Simulation summary

PBE0 run on RbKNaBi (space group F-43m) finished: calculated lowest direct band-gap energy E_dir = 1.158 eV